Computed values

Compound  Space group  Method  m_e* [m₀]
YBiO4  P2/c  mTASK  0.49